Calculated properties

| Compound | Symmetry | Case | Method | Calculated VBM–CBM gap [eV] | measured |
|---|---|---|---|---|---|
| Ga3AsSb2 | P3m1 | at p = 6 GPa | GAM | 0.00 | - |
| ordered Mg0.5Cd0.5Te | Pmn2_1 | - | r²SCAN | 2.00 | - |
| potassium hexafluorotantalate(V) | R-3m | - | HSE06 | 8.25 | - |
| Sc2GeSb | R-3m | - | HSE06 | 0.00 | - |
| Ga3NAs2 | Pmm2 | - | HISS | 0.00 | - |
| ordered Cd0.5Hg0.5Te | R3m | - | AM05 | 0.00 | - |
| Bi3S3O2 | I4/mmm | - | r²SCAN+D4 | 0.57 | - |
| chalcopyrite zinc tin diarsenide | I-42d | - | optPBE-vdW | 0.00 | band gap = 0.73 eV (chalcopyrite, 300 K) |